{"compound": "Nb12Ga6BC5", "space_group": "P-31m, No. 162", "method": "optB86b-vdW", "remark": "doubtful: it includes the strain energy of another functional's geometry", "Nb2GaC–Nb2GaB mixing energy (P63/mmc endmembers as reference) [meV atom⁻¹]": -7.269}
{"compound": "Nb12Ga6B5C", "space_group": "P-31m, No. 162", "method": "BEEF-vdW", "remark": "doubtful", "Nb2GaC–Nb2GaB mixing energy (P63/mmc endmembers as reference) [meV atom⁻¹]": -9.212}